Calculated properties

r2SCAN+rVV10 gives layered hexagonal (held flat) GaN with Zn on 33.3% of the cation sites and Nb on 16.7% of the cation sites (stress-free, one quasi-random Ga24Zn16Nb8N48 cell) an average effective coordination number of Ga of 3.9, an average bond length of Ga of 1.967 angstrom, an average effective coordination number of Nb of 4.1, an average bond length of Nb of 1.990 angstrom, an average effective coordination number of Zn of 3.5 and an average bond length of Zn of 2.016 angstrom.
r2SCAN+rVV10 gives wurtzite-structure GaN with 16.7% of its cation sites occupied by La (stress-free, one quasi-random Ga40La8N48 cell) an average effective coordination number of Ga of 3.9, an average bond length of Ga of 1.965 angstrom, an average effective coordination number of La of 4.0, an average bond length of La of 2.347 angstrom, an average effective coordination number of N of 3.5 and an average bond length of N of 1.978 angstrom.
r2SCAN+rVV10 gives wurtzite-structure GaN with 4.17% of its cation sites occupied by B ((0001) film at +2% biaxial strain, one quasi-random Ga46B2N48 cell) an average effective coordination number of Ga of 4.0, an average bond length of Ga of 1.961 angstrom, an average effective coordination number of B of 4.0, an average bond length of B of 1.673 angstrom, an average effective coordination number of N of 3.8 and an average bond length of N of 1.935 angstrom.
r2SCAN+rVV10 predicts that Hf0.5Zr0.5O2 + 3.12 at.% Ga + 3.12 at.% Ta (cation basis), orthorhombic Pbca, antipolar (stress-free, one quasi-random Hf15Zr15GaTaO64 cell) has an average effective coordination number of Ga of 5.8, an average bond length of Ga of 2.047 angstrom, an average effective coordination number of Hf of 6.9, an average bond length of Hf of 2.134 angstrom, an average effective coordination number of Zr of 6.8 and an average bond length of Zr of 2.145 angstrom.